We ran r²SCAN on AgAuIn8 in #21 (remark: doubtful) and found that its D(E) averaged from about 0.2 eV below to about 0.2 eV above EF is 0.377 states/eV per atom. We ran mBEEF on Hf4Ru3Zn in P4/mmm (on the lattice of Hf4Fe3Zn) and found that its D(E) averaged from about 0.2 eV below to about 0.2 eV above EF is 0.222 states/eV per atom. When Sb2Ga2Se3Te3 in #10 is calculated with r2SCAN+D4, the D(E) averaged from about 0.2 eV below to about 0.2 eV above EF is 0.336 states/eV per atom. When CuCoAl2 in P4/mmm is calculated with HLE17, the D(E) averaged from about 0.2 eV below to about 0.2 eV above EF is 0.497 states/eV per atom and the Fermi velocity averaged over the Fermi surface is 5.030 10⁵ m/s. When Ru2CuAl6 in C2/m (at 2.5 GPa) is calculated with PBEsol, the D(E) averaged from about 0.2 eV below to about 0.2 eV above EF is 0.207 states/eV per atom. When La4Pd5In in #123 is calculated with HSE06, the D(E) averaged from about 0.2 eV below to about 0.2 eV above EF is 0.593 states/eV per atom. We ran r2SCAN-L on Hg7Cu in #65 and found that its D(E) averaged from about 0.2 eV below to about 0.2 eV above EF is 0.322 states/eV per atom. We ran v2-sregTM on BaMg2Au2 in #139 (uniaxially strained by -0.75% along [001]) and found that its D(E) averaged from about 0.2 eV below to about 0.2 eV above EF is 0.473 states/eV per atom.